Computed values

OH-terminated amorphous HfO2 (6.7 OH nm⁻²), H2O adsorbed on a full inhibitor layer of 2,2,6,6-tetramethyl-3,5-heptanedione (enol) (bound by Hthd + OH* → C11H19O2* + H2O; 1.7 per nm²), 1.19 nm² supercell by rev-vdW-DF2//r2SCAN+rVV10 (remark: r2SCAN+rVV10 missed its lab check on layers' densities and losses; one patch of a glass that a learned potential made) -> energy of molecular adsorption, with negative values meaning bound -1.01 eV
W (110), bare, Hf(NO3)4 adsorbed on a full inhibitor layer of aniline (bound by aniline → C6H6N* + ½ H2; 2.7 per nm²), 1.48 nm² supercell by rev-vdW-DF2//r2SCAN+rVV10 (remark: not checked against measurements; the adsorbed precursor is ionized, so this holds only at about one per cell) -> energy of molecular adsorption, with negative values meaning bound -1.12 eV
a-Al2O3 surface covered with fluorine at 7.2 atoms/nm², HfCl4 adsorbed on a full inhibitor layer of (dimethylamino)trimethylsilane (bound by SiMe3(NMe2) → SiMe3(NMe2)*; 0.9 per nm²), 1.11 nm² supercell by HSE06-D3(BJ)//r2SCAN+rVV10 (remark: not checked against measurements; includes a rearrangement of the surface; one patch of a glass that a learned potential made; the slab has a lower form) -> energy of molecular adsorption, with negative values meaning bound -1.50 eV
clean (100)-oriented TiN surface, MoCl5 adsorbed on a full inhibitor layer of 2,2,6,6-tetramethyl-3,5-heptanedione (enol) (bound by Hthd → C11H19O2* + ½ H2; 1.7 per nm²), 1.78 nm² supercell by rev-vdW-DF2//r2SCAN+rVV10 (remark: not checked against measurements) -> energy of molecular adsorption, with negative values meaning bound -4.66 eV
amorphous Si3N4 with 4.3 NH2 and 4.3 NH per nm², carrying the product of RuCpEt(CO)2 → RuC9H10O2* (with new covalent bonds), H2 adsorbed, 1.16 nm² supercell by ωB97M-V//r2SCAN+rVV10 (remark: not checked against measurements; one patch of a glass that a learned potential made; the reference surface relaxed to a lower form; the slab has a lower form) -> energy of molecular adsorption, with negative values meaning bound -0.12 eV
bare C54-phase TiSi2(001), H2 adsorbed on a full inhibitor layer of butanethiol (bound by BuSH → C4H9S* + H*; 5.1 per nm²), 1.57 nm² supercell by rev-vdW-DF2//r2SCAN+rVV10 (remark: r2SCAN+rVV10 missed its lab check on layers' densities and losses; the slab has a lower form) -> energy of molecular adsorption, with negative values meaning bound -0.04 eV
Cu (111), bare, bis(cyclopentadienyl)dimethylhafnium adsorbed on a full inhibitor layer of 3-hexyne (bound by hexyne → C6H9* + ½ H2; 2.7 per nm²), less one molecule per cell,, 1.48 nm² supercell by r2SCAN+rVV10 (remark: not checked against measurements) -> energy of molecular adsorption, with negative values meaning bound -0.99 eV
ruthenium (0001) surface with an ordered (2×2) oxygen adlayer in hcp hollows at 1/4 monolayer coverage, HfCl4 adsorbed on a full inhibitor layer of aniline (bound by aniline → C6H6N* + ½ H2; 4.0 per nm²), 1.76 nm² supercell by r2SCAN+rVV10 (remark: not checked against measurements) -> energy of molecular adsorption, with negative values meaning bound -0.44 eV
bare Mo(110), bis(cyclopentadienyl)dimethylhafnium adsorbed, 1.12 nm² cell by r2SCAN+rVV10 (remark: the adsorbed molecule has a nearly broken bond) -> energy of molecular adsorption, with negative values meaning bound -2.18 eV
OH-terminated disordered RuO2 layer on Ru(0001) at 3.8 OH/nm², modelling native ruthenium oxide, tricarbonyl(1,3-cyclohexadiene)ruthenium adsorbed, 1.57 nm² supercell by RPBE//r2SCAN+rVV10 (remark: not checked against measurements; a lower, reacted state exists; its electronic state is in doubt; one patch of a glass that a learned potential made) -> energy of molecular adsorption, with negative values meaning bound 0.61 eV
bare TaN(100), cubic phase, distorted, pentakis(dimethylamido)tantalum adsorbed on a full inhibitor layer of bis(dimethylamino)dimethylsilane (bound by SiMe2(NMe2)2 → SiC4H12N* + C2H6N*; 1.3 per nm²), less one molecule per cell,, 1.54 nm² supercell by optB88-vdW//r2SCAN+rVV10 (remark: not checked against measurements; its electronic state is in doubt; the ideal slab's distortion is peculiar to this cell) -> energy of molecular adsorption, with negative values meaning bound -1.84 eV
Pt (111), bare, H2O adsorbed on a full inhibitor layer of butylphosphonic acid (bound by BuPO3H2 → PC4H10O3* + ½ H2; 4.8 per nm²), 1.67 nm² supercell by RPBE//r2SCAN+rVV10 (remark: r2SCAN+rVV10 missed its lab check on layers' densities and losses) -> energy of molecular adsorption, with negative values meaning bound 0.35 eV
SiOCH model surface of methylated a-SiO2 (2.8 Si-CH3/nm², 1.4 OH/nm²), Co(CO)3(NO) adsorbed on a full inhibitor layer of (dimethylamino)trimethylsilane (bound by SiMe3(NMe2) + H* → SiC3H9* + C2H7N; 0.7 per nm²), 1.45 nm² supercell by optB88-vdW//r2SCAN+rVV10 (remark: not checked against measurements; one patch of a glass that a learned potential made; the slab may have a lower form) -> energy of molecular adsorption, with negative values meaning bound -0.73 eV
a-Si2N2O with NH2, OH and NH surface densities of 1.7, 3.4 and 3.4 nm⁻², tetrakis(dimethylamido)hafnium adsorbed on a full inhibitor layer of (dimethylamino)trimethylsilane (bound by SiMe3(NMe2) + H* → SiC3H9* + C2H7N; 2.5 per nm²), less one molecule per cell,, 1.18 nm² supercell by ωB97M-V//r2SCAN+rVV10 (remark: not checked against measurements; one patch of a glass that a learned potential made; the slab has a lower form) -> energy of molecular adsorption, with negative values meaning bound -0.94 eV
hydroxyl-covered wurtzite ZnO(0001) (bridging OH coverage 5.6 nm⁻²), MoO2Cl2 adsorbed on a full inhibitor layer of butanethiol (bound by BuSH + OH* → C4H9S* + H2O; 5.5 per nm²), 1.44 nm² supercell by HSE06-D3(BJ)//r2SCAN+rVV10 (remark: not checked against measurements; the polar slab has an unscreened field) -> energy of molecular adsorption, with negative values meaning bound -0.37 eV
OH-terminated a-WO3 (4.1 OH/nm²) as a model for tungsten native oxide, HfCl4 adsorbed on a full inhibitor layer of 3-hexyne (bound by hexyne + H* → C6H11*; 2.7 per nm²), less one molecule per cell,, 1.46 nm² supercell by rev-vdW-DF2//r2SCAN+rVV10 (remark: not checked against measurements; one patch of a glass that a learned potential made; the adsorbed precursor has a lower state, perhaps behind a barrier) -> energy of molecular adsorption, with negative values meaning bound -0.73 eV
bare Co(0001), MoCl5 adsorbed on a full inhibitor layer of butanethiol (bound by BuSH → C4H9S* + ½ H2; 6.1 per nm²), 1.47 nm² cell by rev-vdW-DF2//r2SCAN+rVV10 (remark: not checked against measurements; the adsorbed precursor is ionized, so this holds only at about one per cell) -> energy of molecular adsorption, with negative values meaning bound -1.01 eV